Calculated properties

Compound & Symmetry & Method & Interband ε2 (0.5 eV) & Interband ε2 (0.75 eV) & Interband ε2 (1 eV) & Interband ε2 (1.25 eV) & Interband ε2 (1.5 eV) & Interband ε2 (2 eV) \\
\hline
PdPt6Zn5 & Immm & r2SCAN & 56 & 40 & 32 & 26 & 20 & 21 \\
Zr2Cu2Si3 & Cmcm & r2SCAN & 70 & 45 & 32 & 30 & 22 & 23 \\